First-principles data

hexagonal IrZn2Ge (space group P6_3/mmc, no. 194), (0001) surface, t_film = 12.3 Å by rev-vdW-DF2 => work function φ 4.1 eV